{"compound": "YCo9Si2", "space_group": "I4_1/amd, tetragonal", "system": "Al substitutional on Si (Al_Si), 1 in 4", "method": "r2SCAN", "electronic density of states near the Fermi level (within about 0.4 eV) [states/eV per atom]": 0.874, "electron spin polarization in an energy window around EF [%]": -52.84, "total magnetic moment per cell [Bohr magnetons]": 25.41, "maximum atom-resolved spin moment [Bohr magnetons]": 1.664}
{"compound": "Y4CN", "space_group": "Imma", "system": "(110) surface, 5.0 Å film", "method": "HSE06", "electronic density of states near the Fermi level (within about 0.2 eV) [states/eV per atom]": 0.514}